Calculated properties

At the optB88-vdW//r²SCAN+rVV10 level, the reaction HfCp2Cl2 → Hf(C5H5)2Cl* + Cl* (HfCp2Cl2 = dichlorobis(cyclopentadienyl)hafnium) at a full inhibitor layer of aniline (bound by aniline → C6H6N* + ½ H2; 1.9 per nm²), less one molecule per cell, on bare (0001) face of ruthenium (1.57 nm² cell) (remark: not checked against measurements) shows an adsorbed-product state energy with respect to the isolated reactants of -1.52 eV. According to optB88-vdW//r²SCAN+rVV10, the reaction RuO4 → RuO4 (which only trades O with the surface, and is left with no bond to it) on native oxide of tungsten, modeled as amorphous WO3 with 4.1 OH per nm² (1.46 nm² cell) (remark: not checked against measurements; a product has no bond to the surface, and might desorb; one patch of a glass that a learned potential made) has an adsorbed-product state energy with respect to the isolated reactants of -0.57 eV. According to r²SCAN+rVV10//rev-vdW-DF2, CH3CH(CH3)CH3(a) → CH3C(CH3)CH3(a) + H(a) on TiN(100)-N/Ti (remark: not checked against measurements) has a reaction energy with each species adsorbed separately of 0.82 eV. According to rev-vdW-DF2, the reaction HCOOH* → CHOH* + O* on Rh(211) precovered with 1.7 hfac per nm² (1.78 nm² cell, hfac: hexafluoroacetylacetonate) (remark: not checked against measurements; the search may have missed a lower arrangement of the layer) has a reaction energy with each species adsorbed separately of 0.12 eV. At the optB88-vdW//rev-vdW-DF2 level, splitting of chemisorbed SiBr3Cl into adsorbed SiBr2Cl and a bromine adatom on Si-terminated Mo3Si(110) (remark: not checked against measurements) shows a reaction energy with each species adsorbed separately of -1.53 eV. According to optB88-vdW//rev-vdW-DF2, the reaction Co(CO)(NO)* → Co(NO)* + CO* on Co/Si-terminated CoSi(100) precovered with 15.4 Si per nm² (1.17 nm² cell) (remark: this method puts whole depositions too far uphill; the surface itself rearranges; the layer rearranges into a higher form than its reference, and a lower one may exist) has a reaction energy with each species adsorbed separately of 0.15 eV. At the rev-vdW-DF2 level, the reaction SiF2CH3* → CH3* + SiF2* on Si-terminated tetragonal MoSi2(112) (remark: not checked against measurements) shows a reaction energy with each species adsorbed separately of -0.07 eV. At the rev-vdW-DF2//r²SCAN+rVV10 level, the reaction OH* + HexSH → C6H13S* + H2O (HexSH = hexanethiol) on methyl-terminated amorphous SiO2 with residual OH (2.8 Si-CH3 and 1.4 OH per nm²), a model of SiOCH (1.45 nm² cell) (remark: not checked against measurements; one patch of a glass that a learned potential made; the slab may have a lower form) shows an adsorbed-product state energy with respect to the isolated reactants of -0.08 eV, an overall energy change of reaction from isolated reactants to isolated products of 0.25 eV and a reaction energy for desorption of the gaseous product of 0.33 eV. At the r²SCAN+rVV10//rev-vdW-DF2 level, the reaction CHCHCCHCH* → CHCHCCH* + CH* on Mo(110) (remark: not checked against measurements) shows a reaction energy with each species adsorbed separately of -0.83 eV. According to HSE06-D3(BJ)//r²SCAN+rVV10, the reaction GeH3* → GeH2* + H* (decomposition of an adsorbed fragment; the group's H moves to a surface Si atom that is two bonds from its site, and its Ge atom bonds to a surface Si atom that is bonded to its site) at the two atoms of one dimer (Si-GeH3 and Si-H) on otherwise clean Si(001)-2×1, strained by −3.0% in its plane (2.22 nm² cell) (remark: not checked against measurements; a bare dimer is flat rather than buckled in some state; a state with two lone dangling bonds may have a lower, spin-polarized form) has a net energy change on reaction, ΔE of -0.01 eV. According to rev-vdW-DF2, COH(a) → CO(a) + H(a) on RhAl(110)-Al/Rh (remark: not checked against measurements) has a reaction energy with each species adsorbed separately of -1.50 eV. At the optB88-vdW//r²SCAN+rVV10 level, the reaction Mo(MeCp)(CO)2(NO) → Mo(MeCp)(CO)(NO)* + CO* (Mo(MeCp)(CO)2(NO) = dicarbonyl(methylcyclopentadienyl)(nitrosyl)molybdenum) at a full inhibitor layer of butanethiol (bound by BuSH → C4H9* + S* + ½ H2; 2.7 per nm²) on bare (110) face of tungsten (1.48 nm² cell) (remark: not checked against measurements; other bonds change too; the inhibitors move aside, over an unknown barrier) shows an adsorbed-product state energy with respect to the isolated reactants of -5.98 eV.